Computed values

1. silicon carbide in F$\bar{4}$3m, Zr_Si at the (111) intrinsic stacking fault, charge 0: PBEsol on rescaled r2SCAN geometries (VASP) (remark: not checked against measurements) segregation energy at the site closest to the fault plane (negative = bound) -0.164 eV, ΔE$_{seg}$ (most favorable site near the fault, negative = segregation favored) -0.182 eV
2. O in place of one Si atom 0.6 Å below the Co/Si-terminated CoSi(100) surface, O relaxes off the site: rev-vdW-DF2 (remark: this method missed its lab check on pure metals) energy of segregation from the corresponding site 4.4 Å deep to this site (negative if favorable) -1.99 eV
3. Rh in Fm-3m, Mn on Rh's site at the top of the slip by 1/6[11-2] on (111): RPBE on r2SCAN geometries (remark: not checked against measurements) segregation energy at the site closest to the fault plane (negative = bound) -0.040 eV
4. nickel monoaluminide in Pm$\bar{3}$m, substitutional Hf on the Ni sublattice at an anti-phase boundary on (110), with a shift of 1/2[1-11], after sliding sideways from the ideal structure: PBEsol on r2SCAN geometries (remark: not checked against measurements) segregation energy at the site closest to the fault plane (negative = bound) -0.796 eV